With r2SCAN meta-GGA, we obtain for monoclinic ZrTa5Ru6 (P2/m) an a-axis lattice constant of 4.524 Å, a b-axis lattice constant of 6.170 Å, a lattice parameter c of 7.070 Å, a D_calc of 13.90 g/cm^3, an average nearest-neighbor distance of 2.692 Å and a cell angle beta (conventional cell) of 104.1 deg.